{"compound": "CaAg6Ga6", "space_group": "Immm", "method": "r²SCAN", "g(E_F) [per eV per atom]": 0.30}
{"compound": "Mn15Co4Ga", "space_group": "#123", "method": "r²SCAN", "g(E_F) [per eV per atom]": 0.76}
{"compound": "Pd6Pt2Cu", "space_group": "C2/m", "method": "r²SCAN", "g(E_F) [per eV per atom]": 1.23}
{"compound": "GdPtGe2", "space_group": "Immm", "method": "r²SCAN", "g(E_F) [per eV per atom]": 0.27}
{"compound": "Fe2IrPt6", "space_group": "Fmmm", "method": "r²SCAN", "g(E_F) [per eV per atom]": 0.67}
{"compound": "Zr3Rh4P4", "space_group": "#71", "method": "r²SCAN", "g(E_F) [per eV per atom]": 0.41}
{"compound": "Ag5CuSe4", "space_group": "#71", "method": "r²SCAN", "g(E_F) [per eV per atom]": 0.42}
{"compound": "Ti2IrPd", "space_group": "#225", "method": "r²SCAN", "g(E_F) [per eV per atom]": 0.88}
{"compound": "Sr4PdBi2Sb2", "space_group": "C2/m", "method": "r2SCAN+rVV10", "g(E_F) [per eV per atom]": 0.053}
{"compound": "Ba2V5O9", "space_group": "#123", "method": "r2SCAN+U", "g(E_F) [per eV per atom]": 0.097}
{"compound": "BaIrAl", "space_group": "#62", "method": "r²SCAN", "g(E_F) [per eV per atom]": 0.48}
{"compound": "Sr2Pt3Ga5", "space_group": "#72", "method": "r²SCAN", "g(E_F) [per eV per atom]": 0.35}
{"compound": "Y3GeN2", "space_group": "#194", "method": "r²SCAN", "g(E_F) [per eV per atom]": 0.17}
{"compound": "Ni5PtZn6", "space_group": "#65", "method": "r²SCAN", "g(E_F) [per eV per atom]": 0.26}
{"compound": "Ag3Br3F", "space_group": "#63", "method": "r2SCAN+rVV10", "g(E_F) [per eV per atom]": 0.49}
{"compound": "Sn6Te3Se2S", "space_group": "#12", "method": "r2SCAN+rVV10", "g(E_F) [per eV per atom]": 0.004}
{"compound": "Rh7Ir3", "space_group": "#12", "method": "r²SCAN", "g(E_F) [per eV per atom]": 1.13}
{"compound": "KAmS2", "space_group": "#166", "method": "r2SCAN+rVV10", "g(E_F) [per eV per atom]": 0.58}
{"compound": "Y5Ga2", "space_group": "#15", "method": "r²SCAN", "g(E_F) [per eV per atom]": 0.44}
{"compound": "Ca2Mn2Ni15", "space_group": "#166", "method": "r²SCAN", "g(E_F) [per eV per atom]": 0.94}
{"compound": "YBiTe", "space_group": "#129", "method": "r2SCAN+rVV10", "g(E_F) [per eV per atom]": 0.12}
{"compound": "Ti6Ga2N", "space_group": "I4/mmm", "method": "r²SCAN", "g(E_F) [per eV per atom]": 0.65}
{"compound": "CrPd6Sn", "space_group": "#123", "method": "r²SCAN", "g(E_F) [per eV per atom]": 0.89}
{"compound": "Ti5TaFe4", "space_group": "#123", "method": "r²SCAN", "g(E_F) [per eV per atom]": 0.38}